DFT results

[r2SCAN+rVV10] α-cristobalite SiO2(101) terminated by 4.9 non-geminal single silanol groups per nm², reaction O-Fe(C5H5)* + H2O + H2O → O-Fe(OH)* + CpH + H2O (co-reactant's ligand exchange; following O-H* + FeCp2 → O-Fe(C5H5)* + CpH; the grafted Fe is bonded to one O and one OH of the surface), slab model with a 1.63 nm² lateral cell: Fe-C distance at the transition state (a bond that the reaction breaks, longest of 5) = 2.87 Å, lower bound on the transition state's imaginary frequency = 886 cm-1